Computed values

unsupported 6-cation-layer Hf$_{0.5}$Zr$_{0.5}$O$_{2}$ (101) slab cleaved from the tetragonal P42/nmc phase, indexed on a 3.6 × 3.6 × 5.2 Å cell, Hf and Zr in alternate planes, with 2 H2O taken up on each face, doped with 1 Si for Hf per 45 Å² cell, dopants in the second cation layer at the face with the higher vacuum level before doping
functional: LDA on r2SCAN+rVV10 geometries
remark: not checked against measurements
dissolution energy of SiO2 (α-cristobalite) with formation of monoclinic HfO$_{2}$: 0.308 eV per Si